Crystal & Space group & System & Theory & Remark & Result \\
\hline
ZrTiO4 & - & (001) film, about 8 Å thick ({001} on the underlying tetragonal axes), with Se for the outermost O & DFT-PBE & - & electron affinity 5.15 eV \\
H4CdZnO4 & P2/m & - & rev-vdW-DF2 & - & conduction-band effective mass 0.32 m_0 \\
Ge3Si3N8 & Imm2 & neutral silicon vacancy (6-fold site), 28-site supercell, all Δμ = 0 relative to the elemental phases & MACE-MPA-0 (machine-learned potential) & - & formation energy 9.09 eV \\
Ta2Nb4CN2 & C2 & - & LAK & doubtful: it includes the strain energy of another functional's geometry & mixing energy relative to Ta6CN2 and Nb6CN2 in the P-31m structure -2.335 meV per atom \\